First-principles data

At the PBEsol on HSE06 geometries level, a vacancy of As in zinc-blende GaAs (space group F-43m) (charge 0, spin 1/2, about Cs symmetry, nucleus: As with 4 Ga at 2.44 to 2.48 Å, 2.48 Å from the atom with the most spin, mean of 2 alike) (remark: this charge is never the stable one; the isotropic part lacks core polarization; in a test radical the isotropic part was over 25% off the all-electron value) shows an isotropic hyperfine coupling to arsenic-75 of 111 MHz and a ⁷⁵As anisotropic hyperfine constant b (A∥ = a + 2b) of 15.5 MHz. At the PBEsol on HSE06 geometries level, Si-site As next to O-site F in alpha-quartz silicon dioxide (charge +1, spin 1/2, about C1 symmetry, nucleus: As with 3 O at 1.69 to 1.72 Å, part of the defect and with the most spin) (remark: this charge is never the stable one; the isotropic part lacks core polarization; in a test radical the isotropic part was over 25% off the all-electron value) shows an isotropic hyperfine coupling to arsenic-75 of 3130 MHz and a ⁷⁵As anisotropic hyperfine constant b (A∥ = a + 2b) of 104 MHz. At the HSE level, an As substitutional next to the N interstitial in silicon (charge +1, spin 1/2, about C1 symmetry, nucleus: As with 4 Si at 2.40 to 2.42 Å, part of the defect, 4.57 Å from the atom with the most spin) (remark: this charge is never the stable one; rough, as it's sensitive to the k-mesh; the isotropic part lacks core polarization; in a test radical the isotropic part was over 25% off the all-electron value) shows an isotropic hyperfine coupling to arsenic-75 of 3.42 MHz and a ⁷⁵As anisotropic hyperfine constant b (A∥ = a + 2b) of 1.92 MHz.